First-principles data

r2SCAN gives WGa (P4/nmm) a heat of formation of 0.1 eV atom⁻¹.
r2SCAN gives Pt$_2$WO$_5$ (Pm) a heat of formation of -1.3 eV atom⁻¹.
r2SCAN gives GeSi$_2$O$_6$ (P3$_2$12) a heat of formation of -2.6 eV atom⁻¹.
r2SCAN+U gives ZnCoO$_2$ (I$\bar{4}$2d) a heat of formation of -1.5 eV atom⁻¹.
r2SCAN+U predicts that Zn$_2$CoF$_6$ (Pbcn) has a heat of formation of -2.5 eV atom⁻¹.
r2SCAN+U gives Y2Mn2O5 (Pnma) a heat of formation of -3.0 eV atom⁻¹.
r2SCAN predicts that Zn$_7$Be$_7$Se$_{10}$S$_4$ (P3) has a heat of formation of -0.9 eV atom⁻¹.
r2SCAN gives Sr$_2$Sc$_2$O$_5$ (P$\bar{3}$m1) a heat of formation of -3.3 eV atom⁻¹.